compound; space group; method; mass density [g/cm^3]; energy relative to the most stable decomposition products [meV/atom]
orthorhombic CuMnWO5F; Pna2_1, #33; r2SCAN+U; 6.82; 46